DFT results

According to r2SCAN+D4, La2AlSi (space group P21/m) has a calculated bandgap energy of 0.0 eV.

At the BEEF-vdW level, the (100) surface of Nb2Ir2In (space group P4/mbm) (11.5 Å film) shows a WF of 4.4 eV.

According to DFT-HSE06, a (100) film of BaMnN3 (about 8 Å thick (on the ordered crystal's own axes)) has a WF of 3.7 eV.

According to PET-OMat-S (machine-learned potential), triclinic ordered Zr0.5Ti0.5Si2(010) surface (space group P-1, triclinic) (10.0 Å thick film) has a surface formation energy of 1.5 J m⁻².

According to DFT-r2SCAN, orthorhombic AlZn2NO2 (space group Cmc2_1, orthorhombic) has a m_e* of 0.27 m_0.

According to BEEF-vdW, tetragonal Cu-Al compound Cu5Al4 (space group I4/mmm, tetragonal) has a density of states within about 0.4 eV of the Fermi energy of 0.306 states/eV per atom.

According to DFT-HSE06, orthorhombic Pt-Au compound PtAu (space group Pmmn, orthorhombic) has a cell volume per atom of 16 Å³ per atom.

At the DFT (LDA) level, silver replacing indium (site 1 of 2) in tetragonal Ti-In compound Ti2In5 (space group P4/mbm, tetragonal) (1/20 substitution) shows a density of states within about 0.4 eV of the Fermi energy of 0.734 states/eV per atom.

According to DFT-PBEsol, tetragonal La-Zn compound La3Zn2(101) surface (space group I4/mmm, tetragonal) (11.0 Å thick film) has a surface formation energy of 1.0 J m⁻².

At the r2SCAN+D4 level, a neutral S interstitial in KH3Cu2S2O10 (space group C2/m) (36-atom cell) shows a total magnetic moment per cell of 4 Bohr magnetons and a highest spin moment of any atom of 0.727 Bohr magnetons.

According to DFT-PBEsol, neutral antimony on the silicon site in triclinic Y6Si2SbTe3 (space group P-1, triclinic) (36-atom cell, chemical potentials of the pure elements) has an E_form of -0.8 eV.

At the DFT-PBEsol level, tellurium replacing titanium in cubic TiSrO3 (space group Pm-3m, cubic) (1/7 substitution) shows a calculated maximum bandgap in the neighbourhood of the Fermi energy of 1.226 eV and a calculated HOMO-LUMO energy gap ΔE_HL of 0.881 eV. Experiment gives undoped TiSrO3 (perovskite, Pm-3m) a band gap of 3.1 eV (indirect).

According to G0W0+BSE, a sheet of gray As (space group R-3m) (1 layer) has a lowest direct exciton binding energy of 0.569 eV and a photon energy of the first optically allowed exciton resonance of 3.004 eV.

At the DFT-HSE06 level, rhombohedral Na2SrSnI6 (sodium strontium tin iodide) (space group R3, rhombohedral) shows a calculated maximum bandgap in the neighbourhood of the Fermi energy of 3.731 eV and a calculated HOMO-LUMO energy gap ΔE_HL of 3.731 eV.

At the rVV10 level, monoclinic Sn3S3Se2Te (space group Cm, monoclinic) shows an E_form of -0.3 eV per atom.

According to DFT-PBEsol, orthorhombic HgGeSe(110) surface (space group Pmn2_1, orthorhombic) (16.6 Å thick film) has a surface formation energy of 0.2 J m⁻².

According to DFT-PBEsol, tetragonal Nb-Mo-Ga compound Nb2MoGa2(101) surface (space group P4/mbm, tetragonal) (6.2 Å thick film) has a density of states within about 0.2 eV of the Fermi energy of 0.665 states/eV per atom.

According to GAM, AgIn2AsSe2 (space group I-4m2) (remark: without LO-TO splitting) has a top zone-centre optical mode of 197 cm-1.

At the LAK level, Bi substituting for Ta in C15 TaV2 (space group Fd-3m) (25% Bi) shows a density of states within about 0.4 eV of the Fermi energy of 1.000 states/eV per atom.

According to r2SCAN+SOC, the (010) surface plane of orthorhombic K2PdS2 (potassium palladium sulfide) (space group Cmc2_1, orthorhombic) (17.2 Å thick film) (remark: doubtful: it includes the strain energy of another functional's geometry) has a surface formation energy of 0.6 J m⁻².

According to DFT-HSE06, platinum replacing iridium in monoclinic Ca2IrNiO6 (calcium iridium nickel oxide) (space group C2/m, monoclinic) (1/4 substitution) has a calculated maximum bandgap in the neighbourhood of the Fermi energy of 0.333 eV, a calculated HOMO-LUMO energy gap ΔE_HL of 0.173 eV, a total magnetic moment per cell of 13 Bohr magnetons and a highest spin moment of any atom of 1.748 Bohr magnetons.

According to AM05, the (001) surface plane of tetragonal Ba2ScO4 (barium scandium oxide) (space group I4/mmm, tetragonal) (6.6 Å thick film) has a WF of 3.4 eV.

According to DFT-PBEsol, KBaSb (space group P63/mmc) has an E_form of -0.8 eV per atom.

According to DFT-PBEsol, a neutral cadmium vacancy (next to 4 Se) in orthorhombic ordered CdS0.5Se0.5 (space group Pmm2, orthorhombic) (periodic cell with 24 atoms) (remark: doubtful) has a total magnetic moment per cell of 0.320 Bohr magnetons and a highest spin moment of any atom of 0.058 Bohr magnetons.